Computed values

| Formula | System | Method | Remark | log10 of the Cu(111)/HfO₂ uptake rate ratio at 150 °C | log10 of the Cu(111)/HfO₂ uptake rate ratio at 250 °C | log10 of the Cu(111)/HfO₂ uptake rate ratio at 350 °C |
|---|---|---|---|---|---|---|
| clean Cu(111) vs. amorphous HfO₂ with 6.7 OH/nm² | initial uptake of HfI4 after the inhibitor bis(dimethylamino)dimethylsilane (100 Pa; a full layer wherever it stays), p_precursor = 10 Pa | transition-state theory on rev-vdW-DF2//r²SCAN+rVV10 (no better than guessing on published processes) | this method missed its lab check on sticking probabilities; first steps on ideal surfaces, not a film's selectivity; one patch of a glass that a learned potential made; this approach missed its lab check on selectivity; uptake on Cu(111) may be too high; uptake on HfO2 may be too high | 0.1 | 0.7 | 0.6 |